{"compound": "monoclinic Sc5S7", "space_group": "C2/m", "system": "Se(S) (site 4 of 4), 1 in 21", "method": "DFT-PBEsol", "density of states within about 0.4 eV of the Fermi level [states/eV per atom]": 0.246}
{"compound": "(110)-oriented tetragonal Ca4Al2N surface", "space_group": "I4_1/amd", "system": "5.1 Å film", "method": "DFT-HSE06", "density of states within about 0.2 eV of the Fermi level [states/eV per atom]": 0.542}
{"compound": "(11-20)-oriented rhombohedral CdIn4P4Se surface", "space_group": "R3m", "system": "6.3 Å film", "method": "DFT-PBEsol", "electron affinity [eV]": 4.6}
{"compound": "Ru2NiCu", "space_group": "P4/mmm", "system": "neutral Ru-on-Cu antisite, 36-atom cell, from the pure elements", "method": "DFT-r2SCAN", "defect formation energy [eV]": -0.2}